First-principles data

Compound & Space group & Case & Theory & Result \\
\hline
TiHfCN & P4/mmm & -1% biaxial strain in the (001) plane & PET-OMat-S (machine-learned potential) & volume 11.0 Å³/atom \\
CdMnTi2O6 & R3 & +2.4% shear strain between [11-20] and [0001] & GGA-PBE & largest spin moment on one atom 3.995 μB; energy relative to the unstrained cell 0.772 meV/atom; shear stress 0.891 GPa \\